Computed values

## Pt(MeCp)Me3 adsorbed on bare RuAl(110), coverage 1.00 per nm², intact
r²SCAN+rVV10 results
remark: partly dissociated, with a bond stretched by over 18%; at best metastable, as a reacted form is lower in r2SCAN+rVV10
largest change in carbon-carbon bond length on adsorption: -0.066 Å

## a-HfO2 slab with 6.7 surface OH per nm², reaction C4H7O2* + H* → C3H8 + CO2* at a full inhibitor layer of butanoic acid (bound by nPrCOOH + OH* → C4H7O2* + H2O; 5.0 per nm²), 1.19 nm² cell
transition-state theory on rev-vdW-DF2//r²SCAN+rVV10 results
remark: r2SCAN+rVV10 missed its lab check on layers' densities and losses; one patch of a glass that a learned potential made; with estimated vibrations
decadic logarithm of the rate constant for the forward step in s⁻¹ at 250 °C: -14.3

## gas-phase reaction Zr(NMe2)3(OiPr) → ZrH(NMe2)3 + Me2CO
r²SCAN-D4//PBE0-D3(BJ) results
remark: not checked against measurements
ΔH_rxn at 298 K: 216.6 kJ mol⁻¹

## β-Si3N4, nearest-neighbor Al_Si–v_N pair, in its lowest form at each charge
HSE results
remark: not checked against measurements
variation in defect formation energy with Fermi level at the top of the valence band, charge state +2, isotropic volume change of -1.5%: 225 meV
variation in defect formation energy with Fermi level at the top of the valence band, charge state +2, isotropic volume change of +1.5%: -236 meV
E_form(ε_biax = -2%) − E_form(ε_biax = 0), (001) plane, q = +2, EF = EV: 543 meV
E_form(ε_biax = +2%) − E_form(ε_biax = 0), (001) plane, q = +2, EF = EV: -780 meV
E_form(ε = -1%) − E_form(ε = 0), uniaxial σ ∥ [100], q = +2, EF = EV, lowest-energy orientation: 60 meV
E_form(ε = +1%) − E_form(ε = 0), uniaxial σ ∥ [100], q = +2, EF = EV, lowest-energy orientation: -140 meV

## the 180° domain wall on (11-20) in wurtzite Al0.792Sc0.208N, the armchair inversion boundary, one random arrangement of 240 sites
LDA on r²SCAN+rVV10 geometries results
remark: not checked against measurements
domain-wall energy: 254 mJ/m²
average activation energy per unit wall area for moving a flat domain wall by one step: 210 mJ/m²

## B in place of one Si atom in the top plane of the Si-terminated C54-TiSi2(111) surface, axes a < b < c
r²SCAN+rVV10 on rescaled rev-vdW-DF2 geometries results
remark: the same calculation in rev-vdW-DF2 missed its lab check on pure metals; the clean surface is partly reconstructed
energy change on replacing one silicon atom with boron drawn from gaseous BH3 less 3/2 H2, the removed atom going to solid silicon: -0.24 eV
segregation energy E_seg with respect to the same type of site at a depth of 4.4 Å (negative if this site is favoured): -0.65 eV

## CH2C/Co(0001)
rev-vdW-DF2 results
remark: this method missed its lab check
energy of formation from CH4(g) and H2(g): 2.02 eV

## polar orthorhombic (Pca21) ZrO2 with Ga on 6.25% of the cation sites and compensating vacancies on 1.56% of the O sites, (001) film at +3% biaxial strain, one quasi-random Zr30Ga2O63 cell
r²SCAN+rVV10 results
remark: the polar phase is strongly distorted
cell volume per cation: 35.21 Å³
mean polar displacement of the anions from their fluorite sites: 0.198 Å
mean of the two in-plane normal stresses (positive in tension): 9.9 GPa

## free-standing (011) slab of polar orthorhombic (Pca21) ZrO2 with 12 cation layers, polar axis c, with 3 H2O taken up on each face and 1 × (H⁺ taken off on the positive face and H⁺ added on the negative face) per 38 Å² cell
r²SCAN+rVV10 results
remark: not checked against measurements
cation interlayer distance d_7,8, counted from the positive polar face: 1.792 Å
cation interlayer distance d_8,9, counted from the positive polar face: 1.795 Å
cation interlayer distance d_9,10, counted from the positive polar face: 1.792 Å
cation interlayer distance d_10,11, counted from the positive polar face: 1.808 Å
cation interlayer distance d_11,12, counted from the positive polar face: 1.720 Å

## SiCl2 adsorbed on Ni/Si-terminated NiSi(111) precovered with 13.0 Si per nm², 1.16 nm² cell
rev-vdW-DF2 results
shortest adsorbate-surface Si-Si bond length: 2.40 Å
Cl–Si bond length in the adsorbate: 2.09 Å

## zinc-blende InP, Sb_In, charge +1, 1 unpaired electron, no free-carrier scattering
PBEsol (partly with r²SCAN force constants) + T-matrix and Boltzmann transport results
remark: the same calculation in r2SCAN missed its lab check on dopants that give free carriers; the defect's scattering is probably a little low; leaves out scattering by the defect's spin or reorientation; from a small supercell, whose images affect the defect strongly
kL (300 K, defect conc. 1e17 cm⁻³): 50.8 W/(m K)
lattice thermal conductivity (LTC) with 1 × 10^18 defects/cm^3 at room temperature: 48.0 W/(m K)
lattice thermal conductivity at room temperature for a defect concentration of 1 × 10¹⁹ cm⁻³: 36.5 W/(m K)
lattice heat conductivity for 1 × 10²⁰ defects per cubic centimetre at room temperature: 20.2 W/(m K)
kL (300 K, defect conc. 1e21 cm⁻³): 8.31 W/(m K)

## reaction of [Hf(C2H3O2)(OH)3(H2O)3] with C2H4O2 in water to give [Hf(C2H3O2)2(OH)2(H2O)2] and 2 H2O, ligand, in any protonation state: acetate
ωB97M-V/SMD//B3LYP-D4 with 12 explicit outer waters results
remark: not checked against measurements, and ωB97M-V/SMD's mean absolute error on binding constants is 1.8 log units
decimal logarithm of the equilibrium constant K at 25 °C: 3.5
standard reaction Gibbs energy at 25 °C: -20.2 kJ mol⁻¹